amine-functionalized monoclinic HfO<sub>2</sub>(001) bearing 3.8 bridging NH<sub>2</sub> and 3.8 bridging OH groups per square nanometer, surface Hf atom (bonded to 5 O and N, and to S of the adsorbate; 1.2 Å below the adsorbate-free surface's top heavy atom) beside intact adsorbed EtSH, at a coverage of 0.95/nm²
functional: r2SCAN ΔSCF on r2SCAN+rVV10 geometries
remark: its lab check passed, but had no case like this; the surface is metastable, as it has a lower form; less sure for a transition metal in a compound
E<sub>B</sub>(Hf 4f7/2) − E<sub>B</sub>(substrate Hf 4f7/2): -0.20 eV
Hf 4f7/2 core-level shift excluding final-state screening, relative to the same line of the substrate: -0.28 eV
final-state contribution to the Hf 4f7/2 core-level shift relative to the substrate peak: 0.08 eV